Formula, Space group, Method, ΔH_mix relative to ZnAl2Se4 (P-42m) and ZnAl2S4 (P-42m) [meV/atom]
ZnAl2SeS3, Cm, PET-OMat-S (machine-learned potential), 4.700